Calculated properties

compound, symmetry, functional, result, experimental value
MnRh₂Si, P4/mmm, DFT (r2SCAN), Rh 4d projected DOS at the Fermi level (states/eV per Rh atom) 0.21; Mn 3d projected DOS at the Fermi level (states/eV per Mn atom) 0.097; Si 3p projected DOS at the Fermi level (states/eV per Si atom) 0.11, -
ReSnF₆, Fm3̄m, DFT (r2SCAN), Sn 5s orbital occupancy per atom 1.9; occupied Sn 5s band center relative to the valence band maximum -3.80 eV; Sn 5p orbital occupancy per atom 0.6; occupied Sn 5p band center relative to the valence band maximum -6.31 eV; Re 5d orbital occupancy per atom 4.3; occupied Re 5d band center relative to the valence band maximum -3.24 eV, -
C₁₀H₁₀Br₂N₂O₃, P1̄, r2SCAN+rVV10, mean Bader charge on carbon atoms 0.51 e; mean Bader charge on hydrogen atoms 0.12 e; mean Bader charge on oxygen atoms -1.21 e; mean Bader charge on nitrogen atoms -1.31 e; mean Bader charge on bromine atoms -0.01 e, -
trirutile WV₂O₆, -, r2SCAN+U, rigidity modulus 99.8 GPa; elastic modulus (E) 261 GPa; lateral contraction ratio ν 0.31; density 6.61 g/cc; incompressibility K 226 GPa; universal anisotropy index A^U 1.4, density = 6560 kg/m³
VInBr₂F, P4/mmm, hybrid DFT (HSE06), calculated lowest direct bandgap 1.61 eV, -
V9Fe3Ga4, Pm, DFT (r2SCAN), magnetic moment per atom 0.08 μB per atom, -
Cs2AlTe3O12, R-3m, DFT (r2SCAN), N(E_F) including spin-orbit coupling 0.30 per eV per atom, -
SrAl₂Se₄O₁₂, P1̄, DFT (r2SCAN), formation energy relative to the convex hull 0.0 meV/atom; cohesive energy 4.61 eV per atom; density 4.28 g/cc, -